DFT results

When CaYSc [C2/m, #12] is calculated with r²SCAN, the computed VBM–CBM gap is 0.00 eV.